Calculated properties

* ordered Y₃PTe₁.₅S₀.₅ in C2/m: r2SCAN+rVV10 shear modulus G 50.7 GPa, Young's modulus E 125 GPa, Poisson's ratio ν 0.24, ρ_calc 5.51 g/cc, bulk modulus of elasticity 79.3 GPa, elastic anisotropy (universal index) 0.90
* IrHoF₇ in P2₁: DFT-r2SCAN effective density of states at the valence band edge at 300 K 1.4e+21 cm^-3, valence-band separation Ev1 − Ev2 within the VBM spin channel 0.00 eV, energy spacing ΔE between the α- and β-spin valence-band tops 0.25 eV
* AgPd₄Mg₅ in P4/mmm: DFT-r2SCAN heat of formation -0.62 eV atom⁻¹
* SrCo2Ga2B in P4/mmm: DFT-r2SCAN D(EF) 0.33 per eV per atom
* BiLi₂RbI₆ in R-3: r2SCAN+rVV10 Vzz at the Rb nucleus -2.56 ×10²¹ V/m², asymmetry parameter η of the Rb EFG tensor 0.00, Rb quadrupolar coupling constant CQ (absolute value) 8.25 MHz, highest zero-field quadrupole resonance frequency of the Rb nuclei 4.12 MHz, Vzz at the Li nucleus 0.00 ×10²¹ V/m², Vzz at the Bi nucleus -0.96 ×10²¹ V/m²
* ordered Ca₂ZnGe₁.₂₅Si₀.₇₅O₇ in P1: DFT-r2SCAN hole mass 8° off [01−1] 4.2 m0, hole mass 13° off [1−1−1] 11 m0, hole effective mass at 15° from the a axis 14 m0
* MgCdGe2O6 in C2/c: DFT-r2SCAN n(O 2p) per atom summed over filled states 5.1, normalized first moment of the occupied O 2p projected density of states about the VBM -2.68 eV
* Sn₄NbTi in I4/mcm: DFT-r2SCAN n(Sn 5p) per atom summed over filled states 2.6, occupied Sn 5p band center relative to the Fermi level -2.73 eV
* CaMnC in P4/nmm: r2SCAN+rVV10 optical reflectivity R at 450 nm 28 %, optical reflectivity R at 550 nm 41 %, optical reflectivity R at 633 nm 52 %, optical reflectivity R at 650 nm 54 %
* KInSiF6 in P312: DFT-r2SCAN energy offset between the first and second valence bands 1.81 eV
* AlCuSrGe₂ in I-4m2: DFT-r2SCAN CIELAB lightness 75, a* 0.00, CIELAB b* -7, CIELAB chroma C* 7
* AuPt₈Sr₃ in R3m: DFT-r2SCAN elastic stiffness C11 222 GPa, elastic stiffness C12 105 GPa, elastic stiffness C13 93.9 GPa, elastic stiffness C33 240 GPa, elastic stiffness C44 47.8 GPa, elastic stiffness C14 -5.5 GPa
* C₄H₆F₄Li₂N₂O₁₁S₄ in P-1: r2SCAN+rVV10 mean F Bader volume 15.8 Å3
* CaSrSi in Pnma: DFT-r2SCAN me* along b 0.13 m0, electron effective mass me* along the c direction 0.59 m0, electron effective mass along [100] 0.79 m0
* VK₂Cs₃F₉ in C2/m: DFT-HSE06 largest absolute integrated magnetization in any V atomic sphere 0.78 Bohr magnetons
* Y2RuB6 in Pbam: DFT-r2SCAN volume-normalised absorption cross-section of a small spherical particle in water over 400–700 nm 11 μm²/μm³, volume-normalised absorption cross-section of a small spherical particle in water over 700–1350 nm 2.8 μm²/μm³